Calculated properties

crystal & system & functional & min. d(Ir-O) (central atom–ligand) [angstrom] & longest Ir-O bond length, centre to ligand [angstrom] & q$_{IAO}$ of the central Ir [e] & q(Ir) of the central atom from Bader analysis [e] \\
\hline
gaseous Ir(mmp)3 & mmp: 1-methoxy-2-methyl-2-propoxo & PBE0-D3(BJ) & 1.977 & 2.137 & 1.17 & 1.49 \\